First-principles data

Formula  Space group  System  Functional  Result  lab value
In<sub>2</sub>Zn<sub>2</sub>S<sub>5</sub>  R3m, #160  -  HSE06  calculated band gap 0.77 eV  band gap 2.62 eV (IIIa, 300 K, direct, E perpendicular to c, reflection)
IrTeI  F-43m, #216  gap: HSE06, wavelength: 589, thickness: 500  HSE06 (with PBE's spin-orbit coupling added)  calculated excess of the least direct gap over the band gap with spin-orbit coupling 0.00 eV  -
CuLaSeS  P2<sub>1</sub>/c, #14  -  HSE06  calculated least direct gap 1.64 eV  -
Ti<sub>3</sub>Hf<sub>2</sub>S<sub>2</sub>  C2/m, #12  -  r2SCAN  volume 16.5 Å³/atom  -
Bi<sub>2</sub>Pd<sub>3</sub>La<sub>3</sub>Sb  Cmc2<sub>1</sub>, #36  ISPIN = 1  r2SCAN  volume 26.2 Å³/atom  -
K2Mo4O11  R-3c  -  r2SCAN  volume 12.0 Å³/atom  -
Co<sub>7</sub>Na<sub>5</sub>F<sub>24</sub>  P-1, #2  -  r²SCAN+U  magnetisation 0.05 T; lead of parallel spins over the best other order -55 meV per magnetic atom  -
Os<sub>2</sub>TaSc  Fm-3m, #225  -  PBE  density 15.47 g/cm³; cohesive energy 7.79 eV/atom; states at Fermi level 0.11 per eV per atom  -
Ir<sub>4</sub>ThB<sub>4</sub>  P4<sub>2</sub>/n, #86  -  r2SCAN  density 14.71 g/cm³; cohesive energy 7.21 eV/atom; states at Fermi level 0.30 per eV per atom  -
Al<sub>3</sub>Y<sub>5</sub>  P6<sub>3</sub>/mcm, #193  -  PBE  volume 27.4 Å³/atom  -
KCs<sub>2</sub>P<sub>7</sub>  Cm, #8  -  HSE06  calculated least direct gap 2.84 eV  -
SnCo<sub>4</sub>Zr<sub>3</sub>  R-3m, #166  -  r2SCAN  volume 16.0 Å³/atom  -